DFT results

Crystal & System & Theory & Remark & Result \\
\hline
the aqueous cleavage of the Si-Si bond of Si(SiH3)2F-SiH3 (a cluster model of silicon) by HF2⁻ & 3 further explicit waters, etchant at 1 mol/L, an alternative to the lowest path found, associative path & DLPNO-CCSD(T)/CBS//B3LYP-D4 plus ωB97M-V/SMD solvation & this method missed its lab check; rough, as a constrained structure stands in for a saddle & activation free energy at 25 °C (largest rise from the reactants or any earlier minimum) 89.4 kJ/mol \\
aqueous cleavage of the Si-O bond of Si(OSi(OH)3)(OH)2-OSi(OH)3 (a cluster model of SiO2) by HF2⁻ & 1 M etchant, 3 more waters treated explicitly, associative channel, distinct from the lowest-lying path found & LC-ωPBE-D3(BJ)/SMD//B3LYP-D4 & this method missed its lab check & activation free energy at 25 °C (largest rise from the reactants or any earlier minimum) 45.9 kJ/mol \\
H$_3$O⁺-assisted hydrolysis of Si(OH)$_3$–OSi(OH)$_3$ (a cluster mimicking SiO$_2$) at the Si–O bond in water & no further explicit waters, etchant at 1 mol/L, associative path & DLPNO-CCSD(T)/CBS//B3LYP-D4 plus ωB97M-V/SMD solvation & this method missed its lab check; with so few waters the separated reactants lie too high, so the etchant seems too reactive & activation free energy at 25 °C (largest rise from the reactants or any earlier minimum) 91.8 kJ/mol; base-10 logarithm of the per-bond Eyring rate in s⁻¹ at 25 °C and an etchant concentration of 1 mol L⁻¹ -3.3 \\
breaking of the germanium–germanium bond in GeH(GeH$_3$)(SiH$_3$)-GeH$_3$ (a molecular model of SiGe) by the HF$_2$⁻ ion in water & 3 additional explicit water molecules, 1 M etchant, direct pathway without an adduct, not the lowest path found & ωB97M-V/SMD//B3LYP-D4 & this method missed its lab check; ωB97M-V's barriers for Ge and SiGe are far above those from measured etch rates & activation free energy at 25 °C (largest rise from the reactants or any earlier minimum) 161.8 kJ/mol \\
H$_3$O⁺-assisted hydrolysis of TaO(OH)$_2$–OTaO(OH)$_2$ (a cluster mimicking Ta$_2$O$_5$) at the Ta–O bond in water & 1 M etchant, +2 explicit H2O, hydrolytic cleavage & PBE0-D3(BJ)/SMD//B3LYP-D4 & this method missed its lab check; the metal has fewer neighbors than in many solids, so may react far more easily than its film; the metal may hold too few waters; ωB97M-V's barriers on metals are below measured ones; forms with a further bridge, which can be much lower, were left out & activation free energy at 25 °C (largest rise from the reactants or any earlier minimum) 61.5 kJ/mol; base-10 logarithm of the per-bond Eyring rate in s⁻¹ at 25 °C and an etchant concentration of 1 mol L⁻¹ 2.0 \\
aqueous oxidation of the Si-Si bond of Si(OSiH3)3-SiH3 (a cluster model of silicon under its native oxide) by H2O2 & one-step oxidation, [etchant] = 1 M, 3 extra explicit H2O & r2SCAN-D4/SMD//B3LYP-D4 & this method missed its lab check & activation free energy at 25 °C (largest rise from the reactants or any earlier minimum) 58.2 kJ/mol; base-10 logarithm of the per-bond Eyring rate in s⁻¹ at 25 °C and an etchant concentration of 1 mol L⁻¹ 2.6 \\
Si–Si bond cleavage in the silicon cluster model SiH(SiH$_3$)$_2$-SiH$_3$ by HF$_2$⁻ in the presence of NH$_4$⁺ in aqueous solution & microsolvated by 3 additional H2O, c(preassociated etchant) = 1 mol/L, associative path & r2SCAN-D4/SMD//B3LYP-D4 & this method missed its lab check & activation free energy at 25 °C (largest rise from the reactants or any earlier minimum) 120.6 kJ/mol; lg(k/s⁻¹) per bond from Eyring theory at 25 °C and c(preassociated etchant) = 1 mol/L -8.3 \\
cleavage of the Ge–H bond in the SiGe cluster model Ge(SiH$_3$)(OH)$_2$-H by aqueous F⁻ & 1 M etchant, 3 more waters treated explicitly, associative channel, distinct from the lowest-lying path found & r2SCAN-D4/SMD//B3LYP-D4 & this method missed its lab check; ωB97M-V's barriers for Ge and SiGe are far above those from measured etch rates & activation free energy at 25 °C (largest rise from the reactants or any earlier minimum) 114.0 kJ/mol \\